When Na3CrO7 [Cmm2] is calculated with GGA-PBE, the density is 2.04 g/cm³, the energy above competing phases is 93 meV/atom and the cohesive energy is 4.03 eV/atom. We ran r²SCAN on Mn3ReN4 [Cmcm] and found that its density is 8.31 g/cm³, its energy above competing phases is 28 meV/atom, its cohesive energy is 4.98 eV/atom and its states at Fermi level is 0.22 per eV per atom. We ran r²SCAN on K2PdO2 [Immm] and found that its density is 4.48 g/cm³ and its energy above competing phases is -75 meV/atom. In the lab, K2PdO2 (Immm) shows a density of 4.44 g/cm³ (X-ray density, X-ray diffraction). When LaCoNi3B4 [P-1] is calculated with GGA-PBE, the density is 6.99 g/cm³, the energy above competing phases is 64 meV/atom, the cohesive energy is 5.79 eV/atom and the states at Fermi level is 0.44 per eV per atom. We ran r2SCAN+rVV10 on Na3GdF6 [P21/c] and found that its density is 4.02 g/cm³, its energy above competing phases is 99 meV/atom and its cohesive energy is 4.80 eV/atom. We ran r²SCAN on Hf3Os3Si2As [P-6] and found that its density is 14.46 g/cm³, its energy above competing phases is 6 meV/atom, its cohesive energy is 7.04 eV/atom and its states at Fermi level is 0.30 per eV per atom. We ran r2SCAN+rVV10 on PoO2 (polonium(IV) oxide) [Fm-3m] and found that its density is 9.95 g/cm³ and its cohesive energy is 3.82 eV/atom. Experimentally, PoO2 (Fm-3m) has a density of 8.9 g/cm³. When NaMnAsO4 [Pc] is calculated with r2SCAN+U, the density is 3.22 g/cm³. We ran r2SCAN+rVV10 on Rb2TcCl6 [Fm-3m] and found that its density is 3.33 g/cm³, its energy above competing phases is -161 meV/atom and its cohesive energy is 3.55 eV/atom. When NaNi2S2 [I4/mmm] is calculated with r²SCAN, the density is 4.16 g/cm³, the energy above competing phases is 54 meV/atom, the cohesive energy is 3.90 eV/atom and the states at Fermi level is 0.56 per eV per atom. We ran r2SCAN+rVV10 on Bi2Sn3I6 [P-3m1] and found that its density is 5.80 g/cm³, its energy above competing phases is 20 meV/atom and its cohesive energy is 2.61 eV/atom. When NaPa(AsO4)2 [I-4m2] is calculated with r²SCAN, the density is 5.65 g/cm³, the energy above competing phases is -10 meV/atom and the cohesive energy is 5.20 eV/atom.